Formula, Space group, Theory, Remark, Result
Ga2V3S6, P-3m1, r²SCAN, -, maximum local magnetic moment 2.43 Bohr magnetons; saturation magnetization 0.00 T; energy gain of the FM state over the most stable alternative spin configuration -140 meV per magnetic atom
monoclinic HfAlBO5, P2_1/c, r²SCAN, -, atomic volume 10.0 Å^3/atom
monoclinic Fe8Mn3O16, P2, r2SCAN+U, -, rigidity modulus 63 GPa; Young modulus 169 GPa
monoclinic Ti4C, C2/m, r²SCAN, -, calculated band gap Eg 0.00 eV
monoclinic PdMg5Tl6O16, P2/m, r2SCANh, -, total magnetic moment per atom 0.00 Bohr magnetons per atom
tetragonal WIn2N4, I-4, r²SCAN, -, crystallographic density Dx 6.76 g/cm^3; ΔE vs. competing phases 170 meV/atom; cohesive energy Ec 4.65 eV/atom
cubic GaTcPa2, Fm-3m, r²SCAN, -, calculated band gap Eg 0.00 eV
Sc3AlCrN5, R3m, r²SCAN, -, maximum local magnetic moment 2.31 Bohr magnetons; saturation magnetization 0.00 T; energy gain of the FM state over the most stable alternative spin configuration -144 meV per magnetic atom
monoclinic NiY2SiO6, P2_1/c, r2SCAN+U, -, calculated band gap Eg 3.40 eV
Y2CoSnO6, Ibca, r2SCAN+U+rVV10, -, atomic volume 13.2 Å^3/atom
CuGaF6, Fm-3m, r²SCAN, -, atomic volume 13.2 Å^3/atom
rhombohedral CoMn3Ta2, R-3m, r²SCAN, -, total magnetic moment per atom 1.25 Bohr magnetons per atom
Fe5OsAl2, P42/mcm, r²SCAN, -, atomic volume 12.5 Å^3/atom
triclinic Cs5KCd2O10N2, P-1, r²SCAN, -, rigidity modulus 8 GPa; Young modulus 23 GPa
Ti6IrCu, I4/mmm, r²SCAN, -, total magnetic moment per atom 0.86 Bohr magnetons per atom
orthorhombic Cs4PH2I3(010) surface, Fmm2, r²SCAN, -, specific surface energy 0.13 J/m²
trigonal ordered MoSe0.5S1.5, P3m1, r2SCAN+rVV10, -, bulk modulus 56 GPa
KAgFe2S4, Pc, r²SCAN, -, bulk modulus 46 GPa
orthorhombic Ga3Cr4V2N3, Cmcm, r²SCAN, -, atomic volume 11.7 Å^3/atom
rhombohedral Na6Cd2O8(10-14) surface, R3m, r2SCAN+rVV10, may be polar, specific surface energy 0.89 J/m²
orthorhombic Mn5Nb2Ti3, Cmcm, r²SCAN, -, atomic volume 14.9 Å^3/atom
monoclinic SbO2(130) surface, C2, r²SCAN, may be polar, specific surface energy 0.45 J/m²
PdSi3, R-3m, r²SCAN, -, formation energy from the elements -0.10 eV/atom
orthorhombic RbAgNO3F, Pnn2, r²SCAN, -, total magnetic moment per atom 0.00 Bohr magnetons per atom
TiIn2Sn, P2/m, r²SCAN, -, atomic volume 22.5 Å^3/atom
hexagonal VBeCsS3, P6_3/mmc, r²SCAN, -, maximum local magnetic moment 1.69 Bohr magnetons; saturation magnetization 0.00 T; energy gain of the FM state over the most stable alternative spin configuration -33 meV per magnetic atom
rhombohedral MoCuO2, R-3m, r2SCAN+U, -, maximum local magnetic moment 1.77 Bohr magnetons; saturation magnetization 0.00 T; energy gain of the FM state over the most stable alternative spin configuration -38 meV per magnetic atom
cubic Mg6CuLiO8, Fm-3m, HSE, -, formation energy from the elements -2.37 eV/atom
orthorhombic Fe2AgF8, Pmna, r2SCAN+U, -, crystallographic density Dx 4.37 g/cm^3; ΔE vs. competing phases 65 meV/atom
Rb2SrBeH6, Pmc21, r²SCAN, -, formation energy from the elements -0.39 eV/atom
triclinic HfInScS5, P-1, r2SCAN+rVV10, -, crystallographic density Dx 4.55 g/cm^3; ΔE vs. competing phases 62 meV/atom; cohesive energy Ec 5.16 eV/atom
monoclinic PdBe2Br6, P2_1/c, optB86b-vdW, -, formation energy from the elements -0.76 eV/atom